formula  space group  theory  result
Cs₃SrIn₃I₈  R-3m  r2SCAN+rVV10  magnitude of the Sr quadrupole coupling constant 4.57 MHz; highest pure quadrupole resonance frequency of strontium 0.762 MHz; EFG V_zz (In) 1.02 ×10²¹ V/m²; electric field gradient asymmetry η at the indium nucleus 0.37; magnitude of the In quadrupole coupling constant 19.1 MHz; highest pure quadrupole resonance frequency of indium 3.15 MHz
HfVInC  P-6m2  r2SCAN  magnitude of the V quadrupole coupling constant 0.250 MHz; highest pure quadrupole resonance frequency of vanadium 0.054 MHz; EFG V_zz (C) 0.07 ×10²¹ V/m²; electric field gradient asymmetry η at the carbon nucleus 0.00
C₁₀H₆N₂O₄S₂  P2₁/c  r2SCAN+rVV10  magnitude of the S quadrupole coupling constant 37.4 MHz; highest pure quadrupole resonance frequency of sulfur 20.6 MHz
Ca₂Ge₂Bi  P4/mbm  r2SCAN+rVV10  magnitude of the Ge quadrupole coupling constant 45.5 MHz; highest pure quadrupole resonance frequency of germanium 7.52 MHz; EFG V_zz (Bi) -84.2 ×10²¹ V/m²; electric field gradient asymmetry η at the bismuth nucleus 0.00; magnitude of the Bi quadrupole coupling constant 859 MHz; highest pure quadrupole resonance frequency of bismuth 143 MHz